crystal	symmetry	functional	remark	result
Co₃RhAs₄S₄	R3	DFT-PBEsol	-	highest zone-center phonon frequency of the computed cell 388.5 cm^-1; median of the energy distribution of optical transitions 2.737 eV; mixing energy relative to RhAsS and CoAsS in the P213 structure 11.98 meV atom⁻¹
Rb2SnBrCl5	I4mm	DFT-PBEsol	-	highest zone-center phonon frequency of the computed cell 295.9 cm^-1; mixing energy relative to Rb₂SnBr₆ and Rb₂SnCl₆ in the Fm-3m structure 2.701 meV atom⁻¹
Sr₂Ni₂S₅O	Amm2	PET-MAD-S 1.6 (machine-learned potential)	doubtful: it relaxed to a cell whose proportions differ from the given one's by over 8%	highest zone-center phonon frequency of the computed cell 541.0 cm^-1; mixing energy relative to SrNiO₃ and SrNiS₃ in the P63/mmc structure 65.75 meV atom⁻¹
CsK2I2Br	Cmmm	HSEsol	-	highest zone-center phonon frequency of the computed cell 123.0 cm^-1; mixing energy relative to CsK₂Br₃ and CsK₂I₃ in the I4/mmm structure 19.07 meV atom⁻¹
CsRbInBr₅	Pmmm	B3LYP	-	highest zone-center phonon frequency of the computed cell 183.2 cm^-1
LaY₃Po₄	Pm-3m	PET-MAD-S 1.6 (machine-learned potential)	-	highest zone-center phonon frequency of the computed cell 142.1 cm^-1
Ti₄Ni₃Ag₅Al₄	P-43m	SevenNet-0 (machine-learned potential)	-	highest zone-center phonon frequency of the computed cell 335.7 cm^-1; mixing energy relative to TiAg₂Al and TiNi₂Al in the Fm-3m structure 84.21 meV atom⁻¹
HfTi11N16	Pm	DFT-PBEsol	-	highest zone-center phonon frequency of the computed cell 793.6 cm^-1
ordered Mg₀.₅Hg₀.₅PbSe₂	I-42m	DFT-PBEsol	-	highest zone-center phonon frequency of the computed cell 249.4 cm^-1; directional harmonic mean hole mass ⟨1/mh*⟩⁻¹ 0.602 m₀
CdIn₂Sn₆	Immm	SevenNet-0 (machine-learned potential)	-	highest zone-center phonon frequency of the computed cell 84.87 cm^-1; mixing energy relative to CdIn₈ and CdSn₈ in the I4/mmm structure -8.673 meV atom⁻¹
BaSrHfSe₄	Pm	MACE-MPA-0+D3(BJ) (machine-learned potential)	-	highest zone-center phonon frequency of the computed cell 259.0 cm^-1
BaPbZr₂O₆	Imm2	SevenNet-l3i5 (machine-learned potential)	-	highest zone-center phonon frequency of the computed cell 766.8 cm^-1
ordered Mo₀.₅W₀.₅O₃	P4mm	PET-OMAD-S (machine-learned potential)	-	highest zone-center phonon frequency of the computed cell 996.9 cm^-1
ordered PdPtSi₀.₂₅Ge₀.₇₅	I4mm	MACE-MPA-0 (machine-learned potential)	-	highest zone-center phonon frequency of the computed cell 391.9 cm^-1; mixing energy relative to PdPtGe and PdPtSi in the P4/nmm structure 0.563 meV atom⁻¹
ordered K₀.₂₅Na₀.₇₅NbO₃	Im-3m	DFT-PBEsol	-	highest zone-center phonon frequency of the computed cell 889.0 cm^-1
Y4In2O9	Cm	SevenNet-l3i5 (machine-learned potential)	-	highest zone-center phonon frequency of the computed cell 594.7 cm^-1